Computed values

SiH3SiH2 adsorbed on Rh(111) precovered with 9.9 F per nm², 1.01 nm² cell by rev-vdW-DF2 → nearest surface Rh distance from adsorbate Si 2.33 Å, nearest surface Rh distance from adsorbate H 1.65 Å, length of the longest Si-H bond within the adsorbed species 1.83 Å, Si–Si bond distance in the adsorbate 2.36 Å